With rev-vdW-DF2, we obtain for the reaction Hf(N(CH3)2)2Cp(NH)* + H* → Hf(N(CH3)2)Cp(NH)* + HN(CH3)2* on Hf/N-terminated HfN(100) (remark: the barrier may be far too high, as the path may not begin at the reactant's lowest pose) a Hf-N distance in the transition state (breaking bond) of 3.52 Å, a N-H distance in the transition state (forming bond) of 1.41 Å, a magnitude of the transition state's imaginary frequency (rigid slab) of 630 cm-1, a net Bader charge on the adsorbate in the transition state of -0.75 e and a zero-point correction to the forward barrier of 0.00 eV.